Computed values

| Compound | System | Functional | Remark | Result |
|---|---|---|---|---|
| aqueous reaction of OH⁻ and N(CH3)4⁺ with Si(OH)3-NH2 (a model cluster for Si3N4) that breaks the Si–N bond | 3 additional explicit water molecules, 1 M preassociated etchant, associative pathway | ωB97M-V/SMD//B3LYP-D4 | this method missed its lab check; in ωB97M-V/SMD it lies below a neighboring minimum, so is no barrier from that side | Gibbs free energy of TS3 (H transfer) relative to the separated reactants at 25 °C -4.7 kJ/mol; TS4 Gibbs energy ΔG referenced to the separate reactants at 25 °C (Si–N bond rupture) -12.3 kJ/mol |
| amorphous In-Ga-Zn oxide (In:Ga:Zn = 3:1:1) | O atom (bonded to 1 In and 2 Zn; 3.91 Å from the defect) at interstitial H (charge -1; as H on metal; nearest metals In at 1.8 Å, Ga at 1.9 Å, In at 2.8 Å, In at 3.0 Å and In at 3.2 Å) | r²SCAN | not checked against measurements; a learned potential made the glass; usually not the lowest form at this charge; without the cell's charged background, about 0.2 eV higher per unit of positive charge; with the core hole its sign may differ | initial-state O 1s binding energy relative to the average for oxygen in the defect-free film -0.13 eV; change in the atom's initial-state O 1s binding energy on introducing the defect -0.09 eV |
| wurtzite ZnO doped with 25% Cd on the cation sites | (0001) thin film under +2% biaxial strain, one quasirandom Zn36Cd12O48 supercell | GGA-PBEsol | not checked against measurements; the gap is narrow, which makes responses unsure | kt² 14.2 % |
| the reaction RhF6* + AlH3* → RhF5* + AlH3F* on Rh(111) | - | optB88-vdW//rev-vdW-DF2 | this method puts whole depositions too far uphill | ΔE of reaction with adsorbates at infinite separation -3.34 eV |
| a-Ga-Zn-O (cation ratio Ga:Zn = 1:2) | H atom (neighbours Zn at 1.66 Å (which has 3 O), Zn at 1.70 Å (3 O); nearest O at 2.62 and 2.67 Å) at an O vacancy holding one H (charge 0; as H on metal; the missing O was bonded to 4 Zn; nearest metals Zn at 1.7 Å, Zn at 2.0 Å, Zn at 2.3 Å, Zn at 2.7 Å and Zn at 3.2 Å) | HSE06 on r2SCAN geometries | not checked against measurements; a learned potential made the glass; it may ionize in a larger cell; this form is never the stable one in HSE06 | ¹H Fermi contact hyperfine coupling 4 MHz; ¹H hyperfine coupling tensor principal component (smallest in magnitude) 2.8 MHz; intermediate-magnitude principal value of the ¹H hyperfine tensor 2.9 MHz; ¹H A-tensor principal value (largest by absolute value) 6.3 MHz |
| pristine (100) surface of TiN | tetrakis(dimethylamido)zirconium adsorbed on a full inhibitor layer of butanethiol (bound by BuSH → C4H9S* + ½ H2; 5.6 per nm²), less one molecule per cell,, 1.78 nm² supercell | rev-vdW-DF2//r2SCAN+rVV10 | not checked against measurements; its electronic state is in doubt; the reference layer relaxed to a lower form | E_ads of the molecule (negative = bound) -0.54 eV |
| amorphous InGaZnO4 | In atom (with a share of the trapped electrons; neighbours O at 2.13, 2.15, 2.21, 2.40 and 2.43 Å; nearest metal In at 2.84 Å; 3.62 Å from the defect) at interstitial H (charge -1; as a hydroxyl; nearest metals Zn at 2.4 Å, Zn at 2.5 Å, In at 2.6 Å, Zn at 3.0 Å and Ga at 3.4 Å) | HSE06 ΔSCF on r2SCAN geometries | not checked against measurements; a learned potential made the glass; metals trap two of the electrons, and in HSE06 such forms are almost never as stable as charge +1; without the cell's charged background, about 0.2 eV higher per unit of positive charge | EB(In 3d) − ⟨EB(In 3d, defect-free film)⟩ -0.37 eV |
| dissociation of gaseous MnCl2⁺ into MnCl and Cl⁺ | - | ωB97M-V//ωB97X-D3(BJ) | not checked against measurements | E_diss at 0 K 6.83 eV |